{"compound": "In₂O₃–HfO₂ glass (57.5 mol% In₂O₃, 42.5 mol% HfO₂)", "method": "DFT (r2SCAN)", "remark": "a learned potential made the glass", "static dielectric constant": 18.443}